DFT results

MoO$_2$Cl$_2$ on clean Rh(111), intact molecule, surface coverage 1.01 nm^-2
functional: vdW-DF2
remark: at best metastable, as a reacted form is lower in r2SCAN+rVV10
shortest bond length between an Mo atom of the adsorbate and an Rh atom of the surface: 2.77 Å